Q: What does r2SCAN give for rhombohedral Pd in R3̄m, no. 166?
A: The incompressibility is 185 GPa.
As measured, Pd (fcc, Fm-3m) has a bulk modulus of 187 GPa.

Q: What does PBEsol give for Mg2SnGeP4 in I-4?
A: The incompressibility is 64 GPa.

Task: estimate the PET-MAD-S 1.6 (machine-learned potential) result for orthorhombic ordered CaGe₀.₅Si₀.₅ in Amm2, no. 38.
Answer: incompressibility 48 GPa

Task: estimate the PET-OMat-S (machine-learned potential) result for monoclinic KLaRbSbSe₄ in P2/m, no. 10.
Answer: incompressibility 32 GPa

Q: What does PBEsol give for Ag2HgPbSTe3 in Cm?
A: The incompressibility is 45 GPa.

Task: estimate the PET-OMat-S+D3(BJ) (machine-learned potential) result for rhombohedral HgNSY in R3̄m, no. 166 (remark: doubtful: the cell is unstable against strain in DFT).
Answer: incompressibility 47 GPa

Task: estimate the PBEsol result for tetragonal HgMg₂Zr₂ in I4/mmm, no. 139.
Answer: incompressibility 71 GPa

Q: What does PBEsol give for tetragonal AgGa₃Sr in I4mm, no. 107?
A: The incompressibility is 61 GPa.

Task: estimate the HSE06 result for hexagonal B₄CaZr in P6/mmm, no. 191.
Answer: incompressibility 175 GPa

Q: What does PET-MAD-S 1.6 (machine-learned potential) give for orthorhombic BeCd₄Te₅ in Imm2, no. 44?
A: The incompressibility is 40 GPa.

Task: estimate the PBEsol result for V2Ir3Si in P4/mmm.
Answer: incompressibility 293 GPa

Task: estimate the PET-OMAD-S (machine-learned potential) result for monoclinic Rb₂Te₅ in C2/m, no. 12.
Answer: incompressibility 18 GPa

Task: estimate the PET-OMAD-S (machine-learned potential) result for monoclinic Ga₄In₂P₅Sb in Cm, no. 8.
Answer: incompressibility 67 GPa

Task: estimate the rVV10 result for trigonal Se₄Ta₃Te₄W in P3m1, no. 156.
Answer: incompressibility 40 GPa

Task: estimate the PBEsol result for trigonal As₂MgO₆ in P3̄1m, no. 162.
Answer: incompressibility 141 GPa

Q: What does PBEsol give for monoclinic CCa₂Cl₂N₂ in C2/m, no. 12?
A: The incompressibility is 54 GPa.

Q: What does HSE12s give for monoclinic CuGaSTe in Cc, no. 9?
A: The incompressibility is 62 GPa.

Q: What does PBEsol give for tetragonal MnPtZr in P4/nmm, no. 129 (remark: not the ground state)?
A: The incompressibility is 127 GPa.

Q: What does PET-OMAD-S (machine-learned potential) give for orthorhombic AuNb in Cmme, no. 67?
A: The incompressibility is 168 GPa.

Task: estimate the PBEsol result for orthorhombic As₃In₆P₂Sb in Pmm2, no. 25.
Answer: incompressibility 56 GPa

Q: What does MACE-MPA-0 (machine-learned potential) give for tetragonal Nb₆PtW in I4/mmm, no. 139?
A: The incompressibility is 228 GPa.

Q: What does PET-OMAD-S (machine-learned potential) give for hexagonal La₂O₃ (remark: doubtful: it relaxed to a cell whose proportions differ from the given one's by over 8%)?
A: The incompressibility is 148 GPa.
When La2O3 (P-3m1) is measured, the bulk modulus is 113 GPa (A-type hexagonal).

Task: estimate the PET-OMat-S+D3(BJ) (machine-learned potential) result for rhombohedral AlInS₃ in R3m, no. 160.
Answer: incompressibility 44 GPa

Task: estimate the PBEsol result for LaYCuZn in P4mm.
Answer: incompressibility 64 GPa

Task: estimate the HSEsol result for tetragonal NiPdSn₄ in P4/mmm, no. 123.
Answer: incompressibility 98 GPa

Q: What does PET-OMAD-S (machine-learned potential) give for orthorhombic Ba₂S₃SeTe₂ in Fmm2, no. 42?
A: The incompressibility is 40 GPa.

Q: What does PBEsol give for orthorhombic AuInSn in Ima2, no. 46?
A: The incompressibility is 76 GPa.

Q: What does PBEsol give for orthorhombic LaO₄W in Cmmm, no. 65?
A: The incompressibility is 173 GPa.

Task: estimate the PET-OMat-S (machine-learned potential) result for rhombohedral CN₅Ti₆ in R32, no. 155.
Answer: incompressibility 246 GPa

Task: estimate the HSE06 result for tetragonal Al₃PdPt₂ in P4/mmm, no. 123.
Answer: incompressibility 188 GPa

Task: estimate the PET-MAD-S 1.6+D3(BJ) (machine-learned potential) result for cubic KNa₃S₄Ti in P4̄3m, no. 215.
Answer: incompressibility 18 GPa

Task: estimate the LDA result for hexagonal CsO₂Sc in P6₃/mmc, no. 194.
Answer: incompressibility 114 GPa